HSE06 hybrid DFT predicts that a (110) film of Ta5Nb4Pt (about 9 Å thick ({110} on the underlying cubic axes), with Hf for the outermost Nb) has a DOS near EF (about ±0.2 eV) of 0.943 states/eV per atom. r2SCAN+rVV10 predicts that Fe substituting for In (4-fold site) in In3S4 [I41/amd] (1 in 12) has a DOS near EF (about ±0.4 eV) of 0.267 states/eV per atom, a DOS spin polarization near EF of -22.42 %, a total spin magnetic moment of the cell of 2.86 μB and a maximum spin magnetic moment on a single atom of 2.994 μB. r2SCAN meta-GGA predicts that Cd_Al in Pt2Al [Pnma] (substitution level 1/8) has an energy of substitution of 2.24 eV. HSE06 hybrid DFT gives Br_I (site 1 of 2) in a sheet of ZrI2 (substitution level 1/24) an electron affinity (EA) of 3.61 eV. HSE06 hybrid DFT gives Pd3Au2In2Sn(11-20) surface [R3m] (8.8 Å slab) a workfunction of 4.38 eV. r2SCAN meta-GGA predicts that a (110) slab of FePd2Zn (around 8 angstroms thick, outermost zinc swapped out for silver) has a DOS near EF (about ±0.2 eV) of 0.524 states/eV per atom and a maximum spin magnetic moment on a single atom of 3.332 μB. HSEsol predicts that Ga_Al (site 2 of 5) in InAl5P2Sb4 [Cm] (doped with 20% gallium) has a computed largest eigenvalue gap in the neighborhood of the Fermi level of 0.638 eV and a computed E_gap (HOMO-LUMO) of 0.638 eV. DFT (PBEsol) predicts that PoGa2Se4 [I4/m] has a softest optical mode frequency at q = 0 (negative if unstable) of 79.29 1/cm, an average ε∞ of 10.49 and a direction-averaged n(0) of 3.240. r2SCAN+rVV10 gives beta-NaGaO2(010) surface (10.8 Å slab) an E_surf of 1.38 J/m². DFT (PBEsol) predicts that TaPt [Pmma] has a DOS near EF (about ±0.4 eV) of 0.543 states/eV per atom. r2SCAN meta-GGA predicts that AgCu15Al4 [P4/mmm] has a DOS near EF (about ±0.4 eV) of 0.300 states/eV per atom. OFR2 gives delta-WC a DOS near EF (about ±0.4 eV) of 0.162 states/eV per atom. r2SCAN meta-GGA gives the (100) surface of CaZrP [P4/nmm] (10.3 Å film) a DOS near EF (about ±0.2 eV) of 0.563 states/eV per atom. HISS predicts that a sheet of ZrSn2S5Se [Cm] (2 layers) has an ionization potential of 7.16 eV. DFT (PBEsol) predicts that the (11-20) surface of BaGeAs [P-6m2] (9.2 Å film) has an E_surf of 0.42 J/m². DFT-LDA predicts that W3Mo2 [Fmmm] has a DOS near EF (about ±0.2 eV) of 0.544 states/eV per atom. r2SCAN+rVV10 predicts that SrPdTe(110) surface [I4_1md] (14.1 Å slab) has an electron affinity (EA) of 3.18 eV. DFT (PBEsol) predicts that Sb_P (4-fold site) in Ca2Pt7GaP3 [F222] (substitution level 1/12) (remark: doubtful: it relaxed to a cell whose proportions differ from the given one's by over 8%) has an energy of substitution of 1.82 eV. DFT (PBEsol) predicts that Hf3ZrNi4Ga2Sb2 [C2] (remark: doubtful) has a me* of 0.53 mₑ. r2SCAN meta-GGA predicts that Rh_Sn in Sr2SnO4 [Cmce] (substitution level 1/4) has a total spin magnetic moment of the cell of 1 μB and a maximum spin magnetic moment on a single atom of 0.585 μB. HSE06 hybrid DFT gives As_N in RuCd2C6N6 [P-31m] (doped with 5.56% arsenic) a unit-cell parameter a of 6.543 angstrom, a length of lattice vector c of 6.567 angstrom, a mean distance between the dopant and the closest atom of 1.719 angstrom and a relative change in mean atomic volume of 3.631 %. SevenNet-l3i5 (machine-learned potential) gives Zr4Zn6Al3Sn3 [Fmmm] an E_f of -0.39 eV per atom. DFT (PBEsol) gives the (11-20) surface of SrAl2 [P6/mmm] (9.3 Å film) a DOS near EF (about ±0.2 eV) of 0.722 states/eV per atom. HSE06 hybrid DFT gives Sn substituting for Al in Rh3Ga2Al2 [R-3m] (1 in 8) an energy of substitution of 1.27 eV. r2SCAN meta-GGA gives Fe substituting for Pt in Y2Pt2Sn [P4/mbm] (1 in 12) a DOS near EF (about ±0.4 eV) of 0.554 states/eV per atom, a total spin magnetic moment of the cell of 0.000 μB and a maximum spin magnetic moment on a single atom of 0.000 μB. r2SCAN+SOC gives TaNb2Mo3(100) surface [Pmma] (9.1 Å slab) (remark: doubtful: it includes the strain energy of another functional's geometry) an E_surf of 2.62 J/m². r2SCAN+rVV10 predicts that BaCoSi2 [Pmmn] has a volume of 20.0 A^3/atom. PET-OMat-S (machine-learned potential) gives HfZrFe2Cu [Cc] a GH of 42.99 GPa, an E_Hill of 117.2 GPa, a highest Γ-point phonon frequency of the simulation cell of 274.5 1/cm, a ΔH_mix relative to Zr2Fe2Cu (C2/c) and Hf2Fe2Cu (C2/c) of 1.637 meV per atom, a Poisson's ratio (Voigt–Reuss–Hill average) of 0.363 and a vL (polycrystal) of 4.575 km s⁻¹. r2SCAN meta-GGA predicts that Ni_Ga^× (next to 3 Ni and 3 Pd) in La2Pd3NiGa2 [P3m1] (calculated in a cell of 32 atoms) has a DOS near EF (about ±0.4 eV) of 0.557 states/eV per atom. HSE06 hybrid DFT predicts that TaIrNiZn [I-4m2] has a DOS near EF (about ±0.4 eV) of 0.161 states/eV per atom. DFT (PBEsol) gives BaPbHgO2Br2(010) surface [Cm] (4.1 Å slab) an ionization potential of 6.06 eV. BEEF-vdW gives A15 Ta3Au a DOS near EF (about ±0.4 eV) of 1.124 states/eV per atom.